1. 1T-HfS2 (P-3m1), interstitial Zn: r2SCAN+rVV10 shortest Zn–S bond length, q = +2 2.51 Å
2. CCHCHCCCO* fragmentation step giving CCHCHCC* + CO* on an Ir(211) slab: optB88-vdW//rev-vdW-DF2 (remark: the same calculation in rev-vdW-DF2 missed its lab check) transition-state energy relative to the adsorbed reactant 0.14 eV
3. adsorbed H atom on H-precovered Mo(110), precoverage 11.4 × 10¹⁴ cm⁻², 1.75 nm² cell: optB88-vdW//rev-vdW-DF2 (remark: the same calculation in rev-vdW-DF2 missed its lab check on clean surfaces; the clean surface's cell may differ in width) ΔE$_{ads}$ relative to the clean surface (positive = weaker adsorption) -0.01 eV
4. theta-Al$_2$O$_3$, vacant Al site, charge 0, spin 3/2, on the Al site with 4 O at a mean 1.77 Å, about C2 symmetry, nucleus: O with 4 Al at 1.81 to 2.03 Å, 2.63 Å from the atom with the most spin, mean of 4 alike: HSE06 (remark: the ground state is unsure) principal component of A(¹⁷O) with the smallest absolute value -0.34 MHz, ¹⁷O HFC principal value A$_{ii}$ (second largest in magnitude) -0.36 MHz, largest-magnitude principal value of the ¹⁷O hyperfine tensor -5.78 MHz, core spin-polarisation contribution to A$_{iso}$(¹⁷O) 1.37 MHz
5. gas-phase dissociative ionization e⁻ + Hdmamp → (CH3)2NCHC(CH3)2OH⁺ + H + 2 e⁻, parent molecule: 1-dimethylamino-2-methyl-2-propanol: PBE0-D3(BJ)//ωB97X-D3(BJ) thermochemical threshold at 0 K 8.96 eV
6. As1 Ga1 (F$\bar{4}$3m), slip by 1/2[1$\bar{1}$0] on the (111) plane, in the shuffle set, under 3% tensile strain along the plane's normal, counting the work against that constant stress: HSE06 on r2SCAN geometries (remark: not checked against measurements; the cell has little or no gap) γ$_{us}$ (normal and lateral relaxation) 1252 mJ/m²
7. reactant complex of the gas-phase ligand exchange Al(CH3CH(CH3)O)(CH3)2 + BH3 → AlH(CH3CH(CH3)O)(CH3) + BH2CH3, singlet: ωB97X-D3(BJ) B-C internuclear distance for the bond formed in going from reactants to products 3.55 Å, Mayer bond order of the B–C bond formed in the reaction 0.00
8. c-In$_2$O$_3$, substitutional Ga impurity at the In site adjacent to a substitutional C impurity at the O site, charge +2, on the In site with 6 O at 2.13 to 2.23 Å: r²SCAN (remark: such values missed their lab check) initial-state O 1s core-level binding energy shift relative to the pristine crystal for an atom 3.7 Å from the defect center 0.95 eV, initial-state O 1s core-level binding energy shift relative to the pristine crystal for an atom 4.0 Å from the defect center 0.59 eV
9. the aqueous reaction SiF2(CH2SiH3)2 + H2O → SiH3(CH3) + SiF2(OH)(CH2SiH3), undissociated molecules at 1 mol/L in pure water, no explicit solvent: LC-ωPBE-D3(BJ)/SMD//B3LYP-D4 (remark: checked against only a few measurements) reaction free energy at 25 °C -86.7 kJ mol⁻¹
10. sodium–zinc neutral-atom pair in isolation, lowest electronic state found, the interaction energy over the bare nuclei's repulsion: scalar-relativistic r2SCAN (remark: not checked against measurements) V(r)/[Z₁Z₂e²/(4πε₀r)] at a separation of 2.8 Å -5.95e-05
11. rutile SnO$_2$, substitutional Ru impurity at the Sn site, in its lowest form at each charge: DD-r2SCAN (remark: not checked against measurements) (+/0) charge transition level above the VBM 1.93 eV, shift per unit pressure of the (+1/0) defect level measured from the valence band edge, E$_T$ − E$_V$ 6 meV/GPa, pressure dependence of the (+1/0) level depth below E$_C$, d(E$_C$ − E$_T$)/dP 48 meV/GPa
12. TiN(111), with a full layer of O in the places of the next N, and H on one O in three, reaction O-H* + WF6 → O-WF5* + HF, 0.93 nm² cell: rev-vdW-DF2//r2SCAN+rVV10 (remark: r2SCAN+rVV10 missed its lab check on barriers; crowded by its periodic images; the adsorbed molecule is an ion) activation barrier from the adsorbed state 0.80 eV
13. Ru(dmbd)(CO)2 adsorbed on Ru(10-11), dmbd: 2,3-dimethylbutadiene: rev-vdW-DF2 q$_{Bader}$(ads) -1.00 e, Δφ on adsorption at 1.59 nm² per adsorbate -0.65 eV, wavenumber of the stiffest harmonic adsorbate mode 3113 cm⁻¹
14. Si-terminated C54-TiSi$_2$(111) surface with one Si atom at 0.6 Å depth replaced by Zn, axes a < b < c: BEEF-vdW on rescaled rev-vdW-DF2 geometries (remark: the same calculation in rev-vdW-DF2 missed its lab check on pure metals; the clean surface is partly reconstructed) E$_{sub}$ (Zn replacing Si, solid Zn and Si as references) 0.54 eV, ΔE$_{seg}$ (this site minus the equivalent site at 4.4 Å depth) -0.41 eV
15. C (Fd$\bar{3}$m), substitutional Re atom, in its lowest form at each charge: HSE06 lowest eigenvalue of the elastic dipole tensor in charge state 0 (positive for lattice expansion) 39.9 eV, middle principal value of the elastic dipole tensor P$_{ij}$ at q = 0 (positive = expands the crystal) 39.9 eV, elastic dipole tensor, max. principal value (q = 0, > 0 for expansion) 46.5 eV
16. In-Ga-O in the amorphous phase (In:Ga at. ratio 1:1), Ga atom (bonded to 4 O; 3.24 Å from the defect) at interstitial H (charge -1; as a hydroxyl; nearest metals In at 2.4 Å, Ga at 2.5 Å, In at 2.5 Å, In at 2.7 Å and Ga at 3.0 Å): HSE06 on r2SCAN geometries (remark: such values missed their lab check; a learned potential made the glass; metals trap two of the electrons, and in HSE06 such forms are almost never as stable as charge +1; includes a lasting rearrangement of the glass) ⁷¹Ga NMR quadrupolar coupling parameter C_Q -7.1 MHz
17. the gas-phase ligand exchange SiCl4 + Si2H6 → SiHCl3 + SiH3SiH2Cl: transition-state theory with Eckart tunneling on CCSD(T)//ωB97X-D3(BJ) (remark: not checked against measurements) log10 of the high-pressure-limit rate constant (cm³ molecule⁻¹ s⁻¹) at 100 °C -40.6, log10 of the high-pressure-limit rate constant (cm³ molecule⁻¹ s⁻¹) at 200 °C -35.0, log10 of the high-pressure-limit rate constant (cm³ molecule⁻¹ s⁻¹) at 300 °C -31.3, log10 of the high-pressure-limit rate constant (cm³ molecule⁻¹ s⁻¹) at 400 °C -28.7
18. surface reaction HCO(ads) → CH(ads) + O(ads) on the Mo/N-terminated (001) plane of β-Mo$_2$N: harmonic transition-state theory on rev-vdW-DF2 (remark: this method missed its lab check on barriers) 200 °C forward rate constant, log10(k/s⁻¹) 0.9, 300 °C forward rate constant, log10(k/s⁻¹) 3.1, 400 °C forward rate constant, log10(k/s⁻¹) 4.6, log₁₀(k_−1/s⁻¹), reverse step, per site with θ = 1 for each reacting adsorbate, T = 300 °C -6.1
19. interstitial O in amorphous In-Ga-Zn oxide (In:Ga:Zn = 1:3:2), at a site where it rests at charge 0 as a peroxide ion, with O bonded to Zn at 1.98 Å, Zn at 2.07 Å, and O bonded to Ga at 1.85 Å, Ga at 2.13 Å, Fermi level at the conduction band minimum, against ½O2: HISS (remark: a learned potential made the glass; not checked against measurements, and a related check on crystals missed; one site in one model; includes a lasting rearrangement of the glass) ΔE$_f$ (charge -2) -2.29 eV
20. the gas-phase dissociation NH → N + H: r2SCAN-D4//ωB97X-D3(BJ) (remark: not checked against measurements) bond dissociation energy at 0 K 3.43 eV
21. perovskite polymorph of CaTiO$_3$, (111) film clamped to the lattice of SrRuO3, space group Pc, pseudocubic axes a ≤ b ≤ c, single domain at 0 K and fixed strain: PBEsol (remark: the same calculation in r2SCAN+rVV10 missed its lab check; the field probably drives it into or near another form; the cell is polar, so this may be a frozen ferroelectric's response; r2SCAN+rVV10 missed a lab check of how strain shifts anatase's soft mode; r2SCAN+rVV10 overestimates undoped CaTiO3's permittivity) through-thickness polarization induced by a 1 MV/cm field (polarity with the stronger response) 28.21 μC/cm², ESD (1 MV/cm, field normal to film, softer sense) 16.01 J/cm³
22. gas-phase reaction Si(nPr)(NMe2)3 → Si(NMe2)3 + nPr: a collision-limit estimate on ωB97M(2)//PBE0-D3(BJ) (remark: not checked against measurements) common logarithm of an upper bound on the high-pressure-limit rate constant in s⁻¹ at 200 °C -20.6, common logarithm of an upper bound on the high-pressure-limit rate constant in s⁻¹ at 300 °C -13.3, common logarithm of an upper bound on the high-pressure-limit rate constant in s⁻¹ at 400 °C -8.2
23. reaction Ni(tmeda)Cl2(g) + 2 SiH2I2(g) → NiSi(s) + tmeda(g) + SiCl2(g) + 2 H2(g) + 2 I2(g), tmeda: tetramethylethylenediamine: ωB97M(2) with measured sublimation enthalpies and rev-vdW-DF2's formation energy of the solid (remark: the same calculation in ωB97M-V missed its lab check) ΔH$_{rxn}$(298 K) 3.21 eV
24. reaction NbF$_4$Cl⁺(g) → NbF$_4$⁺(g) + Cl(g): ωB97M-V//ωB97X-D3(BJ) (remark: not checked against measurements) energy of dissociation at 0 K 0.56 eV
25. alpha-quartz SiO$_2$, Pt in an interstitial position, charge -1, spin 1/2, about C1 symmetry, nucleus: O with 2 Si at 1.60 to 1.86 Å and 1 Pt at 2.35 Å, 2.35 Å from the atom with the most spin: HSE06 (remark: this charge is never the stable one) principal component of A(¹⁷O) with the smallest absolute value -74.4 MHz, ¹⁷O HFC principal value A$_{ii}$ (second largest in magnitude) -75.1 MHz, largest-magnitude principal value of the ¹⁷O hyperfine tensor -169 MHz, core spin-polarisation contribution to A$_{iso}$(¹⁷O) 25.3 MHz
26. Ga1 Sb1 (F$\bar{4}$3m), Li interstitial at a (110) APB, charge +1: r2SCAN (VASP) Bader charge on Li at the most stable fault site 0.9 e, minimum Li–Ga separation for the most stable site within the fault 2.689 Å, net atomic charge of Li from Bader analysis, far from the fault 0.9 e, smallest lithium–gallium separation well away from the fault 2.723 Å
27. aqueous equilibrium [RuF5(H2O)]²⁻ ⇌ [RuF5(OH)]³⁻ + H⁺: r2SCAN-D4/SMD//B3LYP-D4 with no outer waters and a literature proton hydration energy (remark: the same calculation in ωB97M-V/SMD missed its lab check; the method's mean absolute error on like measurements is 4.0 log units) negative base-10 logarithm of the acid dissociation constant at 25 °C 14.8
28. AlN(0001) with 3/4 ML NH$_2$ and 1/4 ML NH$_3$ on the top-layer Al atoms, reaction N-H* + Hf(NEtMe)4 → N-Hf(NEtMe)3* + HNEtMe (Hf(NEtMe)4 = tetrakis(ethylmethylamido)hafnium), 1.00 nm² cell: optB88-vdW//r2SCAN+rVV10 (remark: r2SCAN+rVV10 missed its lab check on barriers; crowded by its periodic images; the polar slab has an unscreened field) activation barrier from the adsorbed state 1.07 eV, apparent barrier (transition state vs. separated reactants) -0.24 eV
29. O3 W1 (P2$_1$/c), substitutional As impurity at the W site: r²SCAN unpaired-electron count n$_{unp}$ at a net charge of +2 1, unpaired-electron count n$_{unp}$ at a net charge of +1 0.0, unpaired-electron count n$_{unp}$ at a net charge of -1 0.0
30. amorphous 2:1:2 indium-gallium-zinc oxide, O atom (bonded to 1 Ga and 3 Zn at 1.90 to 2.13 Å), defect-free, quenched sample 3: r²SCAN (remark: such values missed their lab check; a learned potential made the glass) ¹⁷O quadrupolar coupling constant C_Q 1.89 MHz, electric field gradient asymmetry parameter 0.55
31. gaseous InH2(SH): PBE0-D3(BJ) In-H bond distance, center to ligand 1.712 Å, In-S bond distance, center to ligand 2.391 Å, IAO charge on the central In 0.62 e, Bader charge of the central In atom 1.15 e
32. ZrO$_2$ with an amorphous structure, one Ne atom, at one cell's lowest site, centred 2.28 Å from the nearest atom of the undisturbed glass, closest contact Ne to O 2.48 Å, at rest: r2SCAN+rVV10 (remark: a learned potential made the glass) Bader atomic charge Q(Ne) -0.05 e, largest atomic displacement u$_{max}$ (glass atoms only) 0.30 Å, strain energy stored in the glass 0.12 eV